DFT results

Cs2 Hf1 P2 [#72] by DFT (PBE) => V/N 38.2 Å3/atom